Computed values

Q: What does optB88-vdW give for Hf3MoTi2N6 (space group #12)?
A: The V/N is 10.7 Å³ per atom.

Task: estimate the GGA-PBE result for CsBi (space group #14) (+6.75% shear strain between [001] and [010]).
Answer: theoretical Eg^dir 0.316 eV

Task: estimate the GGA-PBEsol result for In8P3As5 (space group Amm2) (remark: without LO-TO splitting).
Answer: highest phonon wavenumber at q = 0 (without LO–TO splitting) 315 cm⁻¹

Task: estimate the revPBE result for cubic perovskite BaRuO3 (space group #221) (+2% uniaxial strain along [111], other dimensions held) (remark: doubtful).
Answer: D(E) averaged from about 0.2 eV below to about 0.2 eV above EF 0.472 states/eV per atom and maximum local spin moment 1.278 μB

Q: What does SevenNet-l3i5 (machine-learned potential) give for Pb2ZrTiO6 (space group #99)?
A: The V/N is 14.4 Å³ per atom.

Q: What does GGA-PBE give for rhombohedral LaFeO3 (at 6 GPa) (remark: doubtful)?
A: The electron effective mass is 1.64 mₑ.

Task: estimate the CHGNet 0.3.0 (machine-learned potential) result for Al2PAs (space group #156).
Answer: V/N 22.0 Å³ per atom

Task: estimate the PET-OMAD-S (machine-learned potential) result for InScN2 (space group #156).
Answer: lowest zone-centre optic mode frequency (negative when imaginary) 115.3 cm⁻¹

Task: estimate the PET-OMat-S (machine-learned potential) result for Ni3Sn4 (space group #12) (-1% biaxial strain in the (100) plane).
Answer: E_strain 1.669 meV/atom and mean in-plane stress σ∥ (positive = tensile) -1.522 GPa

Task: estimate the rVV10 result for WMo3Te8 (space group #187) (-3% uniaxial strain along [11-20], other dimensions held).
Answer: mean nearest-neighbour (NN) spacing 2.749 Å, shortest Te–neighbor distance in the first coordination shell 2.747 Å and largest Te–ligand distance in the first coordination shell 2.771 Å

Task: estimate the GGA-PBEsol result for 2H-AgCoO2 (+2.25% biaxial strain in the (0001) plane, other dimensions held) (remark: without LO-TO splitting).
Answer: highest phonon wavenumber at q = 0 (without LO–TO splitting) 617 cm⁻¹

Q: What does r2SCAN+SOC give for TaNb2HfC3 (space group #160) (remark: doubtful: it includes the strain energy of another functional's geometry)?
A: The formation energy is -0.73 eV/atom.